DFT results

LAK on r2SCAN geometries gives an O atom (bonded to 2 In, 1 Ga and 1 Zn at 1.87 to 2.24 Å) in low-density amorphous structure of InGaZnO4 at 4.75 grams per cubic centimetre (defect-free, quenched sample 8) (remark: such values missed their lab check; a learned potential made the glass; the sign means little, as η is near 1) a quadrupole coupling C_Q of ¹⁷O of -2.46 MHz.